Calculated properties

gaseous Ta(NtBu)(NEtMe)2, name: (tert-butylimido)bis(ethylmethylamido)tantalum; ωB97X-D3(BJ); center-to-ligand d_min(Ta–N): 1.773 Å; longest Ta(center)–N(ligand) distance: 2.004 Å; smallest angle subtended at tantalum by two bonded nitrogen atoms: 114 deg; max. bond angle N-Ta-N: 126 deg
atomic Br adsorbed on clean Cu(111), coverage 1.14 per nm²; r2SCAN+rVV10; net Bader charge of the adsorbate: -0.45 e; adsorption-induced work function change: 0.00 eV; adsorbate magnetic moment, Hirshfeld spin analysis, magnitude: 0.00 μ_B
conversion of cyclo[CCHCHCHCHCH]* to cyclo[CCCHCHCHCH]* + H* over Si-terminated t-WSi2(112) (t = tetragonal); rev-vdW-DF2 (remark: this method missed its lab check); activation energy from the adsorbed reactant: 1.61 eV
gas-phase elimination of an atomic chlorine anion from MoCl2(NH2)⁻ to leave MoCl(NH2); ωB97M-V//ωB97X-D3(BJ) (remark: not checked against measurements); ΔE of dissociation at 0 K: 2.19 eV
a-In-Ga-O (cation ratio In:Ga = 1:1), O atom (of a hydroxyl; neighbours In at 2.07 Å (which has 4 O), In at 2.18 Å (5 O); H at 0.981 Å; 0.98 Å from the defect) at interstitial H (charge +1; as a hydroxyl; nearest metals In at 2.6 Å, In at 2.7 Å, Ga at 2.8 Å, In at 2.8 Å and Ga at 2.9 Å); r²SCAN (remark: such values missed their lab check; a learned potential made the glass; the sign means little, as η is near 1); C_Q(¹⁷O): 5.33 MHz; EFG tensor asymmetry: 0.97
slab of hexagonal wurtzite AlN(0001) in contact on both sides with the B-terminated surface of short-circuited ZrB2(0001) electrodes, 8 cation planes thick, AlB2-type ZrB2 strained to fit the film, abrupt single-domain model, at the interface that the polarization points away from; r2SCAN+rVV10 (remark: not checked against measurements); areal density of N(film)–B(electrode) contacts: 12.0 per nm²; minimum distance between N in the film and B in the electrode: 1.61 Å; average N(film)–B(electrode) bond length: 1.61 Å
diamond-cubic germanium, point defect W_Ge; DD-RSH-CAM (remark: an unsure finite-size correction; spin-orbit coupling matters here, and is left out; less sure for a partly filled d or f shell; a charge may not be stable; this method missed its lab check); acceptor ionization energy (1−/0): 0.67 eV; (1−/0) thermodynamic transition level below the conduction band edge: 0.05 eV
gas-phase dissociative electron attachment e⁻ + HSCH2CH2SH → CH2CH2SH⁻ (as loosely held pieces) + SH, parent molecule: 1,2-ethanedithiol; PBE0-D3(BJ)//ωB97X-D3(BJ) (remark: not checked against measurements); Eth (thermochemical, 0 K): 1.28 eV
dissociative attachment process e + MoH2Cl3 → Cl + MoH2Cl2⁻ in the gas phase; CCSD(T)//ωB97X-D3(BJ) (remark: not checked against measurements); Eth (thermochemical, 0 K): 0.84 eV
SnOCl2 → SnOCl + Cl (gas phase); B2GP-PLYP-D3(BJ)//ωB97X-D3(BJ) (remark: not checked against measurements); ΔE_diss(0 K): 2.88 eV
bare Mo(110), C atom (bonded to 3 H and C; one of 3 alike) of intact adsorbed NEt3, coverage 0.89 per nm²; RPBE ΔSCF on r2SCAN+rVV10 geometries (remark: not checked against measurements; the hole is probably overscreened in this small cell; a charge-transfer final state, so the main line may lie higher); core-level C 1s binding-energy shift (relative to C bonded to 3 H and C in gaseous NEt3, after adding the adsorbate-free surface's work function): -0.15 eV
β-Si3N4(0001) surface with 6.0 NH2 and 6.0 NH groups per nm², O atom (in C4H10AlO; bonded to C and Al; accepting 3 H bonds from N) of the adsorbed product of the step N-H* + AlMe2(OiPr) → N-AlMe(OiPr)* + CH4, coverage 0.67 per nm²; r2SCAN ΔSCF on r2SCAN+rVV10 geometries (remark: its lab check passed, but had no case like this; the product may have lower forms); binding energy Eb of the oxygen 1s level with respect to the vacuum level of the surface without adsorbates (calibrated to one measured line): 534.76 eV
InP(110) slab, initially bare, with F surface coverage of 4.1 atoms per square nanometre, reaction 1/2 F2(g) → F(surface), 1.47 nm² cell; rev-vdW-DF2//r2SCAN+rVV10 (remark: r2SCAN+rVV10 missed its lab check on metals; a rebuilt layer, which a real surface needn't reach); coverage-averaged reaction energy, 0 → this coverage: -3.28 eV; mean reaction energy between 2.7 nm⁻² and this coverage: -3.15 eV
Si on C's site near the interface of SiO2 on 4H-SiC(11-20), 6.8 Å into the 4H-SiC from interface 2, at a site bonded to 4 Si; HSE (remark: one site in one model; this method missed its lab check); isotropic hyperfine coupling constant A_iso of the 29Si nucleus with the most spin density, charge state +2: 1.1 MHz
gas-phase dissociative ionization e⁻ + HfCp2Cl2 → HfCpCl2⁺ + Cp + 2 e⁻; PBE0-D3(BJ)//ωB97X-D3(BJ) (remark: not checked against measurements); Eth (thermochemical, 0 K): 10.60 eV
HF attack on a Si(OH)3-OSi(OH)3 cluster representing SiO2 with Si–O bond rupture in aqueous medium, 3 further explicit waters, etchant at 1 mol/L, associative path; ωB97M-V/SMD//B3LYP-D4 (remark: this method missed its lab check); contribution of the gas-phase electronic energy to Δ‡G at T = 25 °C: -30.9 kJ mol⁻¹; continuum solvation contribution to the Gibbs energy of activation at 25 °C: 14.3 kJ mol⁻¹; zero-point component ΔE_ZPE of the Gibbs activation energy at 25 °C: 16.1 kJ mol⁻¹; thermal enthalpy part of the Gibbs energy barrier at 25 °C: -5.8 kJ mol⁻¹; entropic component of the activation free energy (−TΔS, 25 °C): 64.7 kJ mol⁻¹
gaseous TiMeF, name: fluoro(methyl)titanium; B2GP-PLYP-D3(BJ)//ωB97X-D3(BJ) (remark: not checked against measurements); vertical ionization potential: 7.44 eV; adiabatic ionization energy (AIE): 7.24 eV
amorphous indium gallium zinc oxide with an atomic ratio of In:Ga:Zn = 1:4:1, Ga atom (neighbours O at 1.78, 1.82 and 1.83 Å; nearest metal Ga at 3.18 Å; 2.06 Å from the defect) at an O vacancy (charge +1; the missing O was bonded to 3 Ga; nearest metals Ga at 1.7 Å, Ga at 2.1 Å, Ga at 2.4 Å, Ga at 3.4 Å and In at 3.6 Å); LAK on r2SCAN geometries (remark: a learned potential made the glass; this form is never the stable one in HSE06); s-projected atomic spin population (PAW sphere): 0.043 electrons; on-site p spin magnetisation within the PAW radius: 0.055 electrons; local d spin magnetization in the PAW sphere: 0.008 electrons
free-standing (210) slab of antipolar orthorhombic (Pbca) HfO2 with 7 cation layers, indexed on a 10.0 × 5.2 × 5.0 Å cell, bare; r2SCAN+rVV10 (remark: not checked against measurements); cation layer 1–2 spacing (numbering from the higher-E_vac side): 1.824 Å; cation layer 2–3 spacing (numbering from the higher-E_vac side): 1.658 Å; cation layer 3–4 spacing (numbering from the higher-E_vac side): 2.036 Å; cation layer 4–5 spacing (numbering from the higher-E_vac side): 1.506 Å; cation layer 5–6 spacing (numbering from the higher-E_vac side): 2.209 Å; cation layer 6–7 spacing (numbering from the higher-E_vac side): 1.280 Å
cyclo[CH(SiH3)CHCHCHCH] adsorbate on the Si-terminated (10-12) surface of TaSi2; optB88-vdW//rev-vdW-DF2 (remark: the same calculation in rev-vdW-DF2 missed its lab check; an adsorbed state has a lower form, perhaps behind a barrier; some starts fell apart, so it may be short-lived); ΔE_ads (negative for stable adsorption): -1.11 eV; ΔE_form with SiH4, CH4 and H2 gases as the energy reference: 4.86 eV
Tl-doped InAs (F-43m, 6.25% of In sites substituted, 1.1×10²¹ cm⁻³), periodic array of neutral dopants, at the undoped r2SCAN+rVV10 lattice, no spin-orbit coupling; LAK on r2SCAN geometries (remark: not checked against measurements); doping-induced valence band edge shift (aligned at the host cores): 0.034 eV; valence-band-edge spectral weight after doping: 99 %; VBM weight on Tl: 2.1 %; CBM shift upon doping, with host-core alignment: -0.091 eV; unfolded weight at the conduction band edge Ec: 98 %; Tl contribution to the conduction band minimum: 5.2 %
cleavage of the Si-N bond in Si(NH2)3-NH2 (a Si3N4 model cluster) by aqueous F⁻, 3 further explicit waters, etchant at 1 mol/L, associative path; r2SCAN-D4/SMD//B3LYP-D4 (remark: this method missed its lab check; ωB97M-V's Si-N barriers are far below those from measured etch rates); Gibbs energy of activation at 25 °C taken as the largest increase from the reactants or any preceding minimum: 67.3 kJ mol⁻¹; log₁₀(k_TST/s⁻¹) per bond (25 °C, [etchant] = 1 M): 1.0
In0.5Ga0.5As(110) at zero adsorbate coverage, etch step *InCl2 + Cl2(g) → *InCl2-Cl + Cl (on 1 As and 1 In) (Cl2 splitting its Cl-Cl bond; once the site has reacted with 2 Cl2), 1.46 nm² cell; rev-vdW-DF2//r2SCAN+rVV10 (remark: not checked against measurements; a barrierless path may exist; a lower path may exist; a surface atom is also pulled from its site; the alloy is an ordered stand-in; the saddle may be that of another motion); Ea (relative to an intermediate): 0.22 eV; ETS − E_separated reactants: -0.37 eV; max_(i<j) (Ej − Ei) along the reaction path: 0.29 eV
AlH(CH3)2Cl* + TaCl4* -> Al(CH3)2Cl* + TaHCl4* on Al-terminated Al3Ta (110); harmonic transition-state theory on optB88-vdW//rev-vdW-DF2 (remark: the same calculation in rev-vdW-DF2 missed its lab check on barriers; the barrier may be too low, as DFT didn't follow the whole path; a much lower path may exist); log10 of the reverse rate constant in s⁻¹ at 300 °C, per site at unit coverages: 2.6
NH2⁻ + AlF(NH2) fragmentation channel of gas-phase AlF(NH2)2⁻; ωB97M-V//ωB97X-D3(BJ) (remark: not checked against measurements; the ion is at best metastable); ΔE of dissociation at 0 K: 3.74 eV
Y_W in a-WN, mean over sites; r²SCAN (remark: a learned potential made the glass); QB(Y): 1.84 e; Y Bader volume: 12.2 Å^3; magnetic moment of Y: 0.0 μ_B; nearest-neighbor distance of Y: 2.23 Å
loss of NH2 from SnF2(NH2) to give SnF2 in the gas phase; r2SCAN-D4//ωB97X-D3(BJ) (remark: not checked against measurements); ΔE_diss(0 K): 1.12 eV
WHCl⁺ + Cl + 2e⁻ channel in electron ionization of gaseous WHCl2; PBE0-D3(BJ)//ωB97X-D3(BJ) (remark: not checked against measurements); Eth (thermochemical, 0 K): 12.70 eV
heavily Te-doped 4H-SiC (P6_3mc) with 2.78% substitution on the C sublattice (1.3×10²¹ cm⁻³), periodic array of neutral dopants, site beside 4 Si (hexagonal), at the undoped r2SCAN lattice, site symmetry m, no spin-orbit coupling; HSE06 on r2SCAN geometries (remark: not checked against measurements; another form is close in energy, and other methods may prefer it; one dopant per cell can't show mixed charge states); number of free carriers per dopant atom in the host bands: 0.00
amorphous Al2O3 with 7.2 OH per nm², reaction C2H6ClOSi* + H* → C2H7ClOSi at a full inhibitor layer of dichlorodimethylsilane (bound by SiMe2Cl2 + H* → SiC2H6Cl* + HCl; 3.6 per nm²), 1.11 nm² cell; transition-state theory on ωB97M-V//r2SCAN+rVV10 (remark: r2SCAN+rVV10 missed its lab check on layers' densities and losses; one patch of a glass that a learned potential made; the loss may only thin the layer; the slab has a lower form); log10 of the net rate per site in s⁻¹ at 150 °C, for this reaction in the absence of competing ones: 2.5; log10 of the net rate per site in s⁻¹ at 250 °C, for this reaction in the absence of competing ones: 5.6; log10 of the net rate per site in s⁻¹ at 350 °C, for this reaction in the absence of competing ones: 7.3; log10 of the net rate per site in s⁻¹ at 450 °C, for this reaction in the absence of competing ones: 8.2
hydrogenated amorphous silicon nitride (SiN:H) with 20% H (modelled as Si44N62H26), reaction Si-H + NH3 → Si-NH2 + H2 of one molecule with one Si-H bond, at one 1.48 Å bond picked as typical, with the attacked Si bonded to H at 1.48, N at 1.71, N at 1.75 and N at 1.75 Å, and the leaving H to 1 Si, in the product; r2SCAN+rVV10 (remark: the glass is a bond-switching model); distance between the attacked Si and the N of the molecule: 1.69 Å
a-In-Ga-O (cation ratio In:Ga = 3:1), O atom (neighbours In at 2.10 Å (which has 5 O), In at 2.16 Å (5 O), In at 2.22 Å (6 O); 3.62 Å from the defect) at an O vacancy holding one H (charge -1; as H on metal; the missing O was bonded to 3 In and 1 Ga; nearest metals In at 2.0 Å, Ga at 2.1 Å, In at 2.5 Å, In at 3.3 Å and In at 3.6 Å); LAK ΔSCF on r2SCAN geometries (remark: not checked against measurements; a learned potential made the glass; it may ionize in a larger cell; metals trap two of the electrons, and in HSE06 such forms are almost never as stable as charge +1; includes a lasting rearrangement of the glass; without the cell's charged background, about 0.2 eV higher per unit of positive charge); core-electron binding energy shift ΔCEBE of O 1s from the O mean in the defect-free film: -0.37 eV